compound & symmetry & system & theory & result \\
\hline
SC16 gallium arsenide & - & - & TM & calculated gap between filled and empty levels 0.000 eV \\
HfO2 & P42/nmc & Fe substituting for Hf, 25% Fe & GGA-PBEsol & calculated gap between filled and empty levels 0.423 eV \\
Ag$_2$Sn$_3$Se$_8$ & C2/m, no. 12 & - & r²SCAN & calculated gap between filled and empty levels 0.000 eV \\
Ge$_6$SSe$_3$Te$_2$ & P1, no. 1 & Ge$_{Se}^{×}$ (site 1 of 3), 36-atom simulation cell & r²SCAN & calculated gap between filled and empty levels 0.000 eV \\
CZTSe & I-42m, no. 121 & Rh$_{Sn}$, site fraction 1/4 & MS-B86bl & calculated gap between filled and empty levels 0.000 eV \\
InGa6As7 & I-4m2 & neutral In-on-As antisite (site 1 of 4), 28-atom cell & GGA-PBEsol & calculated gap between filled and empty levels 0.000 eV \\
MgZnO2 & C222 & neutral Zn vacancy (site 1 of 2), 24-atom cell & r²SCAN & calculated gap between filled and empty levels 0.279 eV \\
La$_2$CrO$_6$ & C2/c, no. 15 & N$_{O}$ (site 3 of 3), site fraction 1/24 & GGA-PBEsol & calculated gap between filled and empty levels 0.556 eV \\
CsNaPbF$_6$ & P312, no. 149 & In$_{Pb}$, 25% In doping & HSE & calculated gap between filled and empty levels 3.007 eV; net spin moment of the cell 1 μB; largest spin moment on one atom 0.496 μB \\
ordered Pb$_2$SnS$_{1.5}$Se$_{1.5}$ & Cm, no. 8 & Tl$_{Pb}$ (site 1 of 4), 25% Tl doping & LDA & calculated gap between filled and empty levels 0.000 eV \\
Sr$_2$PrSbO$_6$ & P2$_1$/c, no. 14 & - & HISS & calculated gap between filled and empty levels 4.713 eV; largest spin moment on one atom 1.888 μB \\
B20 RuGe & P213 & Si substituting for Ru, 1 in 16 & r²SCAN & calculated gap between filled and empty levels 0.000 eV \\